compound & system & method & remark & ΔBE(Co 2p3/2) vs. the substrate peak [eV] & Co 2p3/2 BE shift from the substrate line (initial-state part only) [eV] & final-state relaxation term in BE(Co 2p3/2) − BE(substrate Co 2p3/2) [eV] \\
\hline
bare Co(0001) & surface Co atom (bonded to H and 9 Co, and to S of the adsorbate; 0.1 Å above the adsorbate-free surface's top heavy atom) beside the adsorbed product of the step EtSH → SEt* + H* (EtSH dissociates at a bond to H), coverage 1.19 per nm² & r2SCAN ΔSCF on r2SCAN+rVV10 geometries & its lab check passed, but had no case like this; the product may have lower forms; about the mean of a spin-split line & -0.11 & -0.17 & 0.06 \\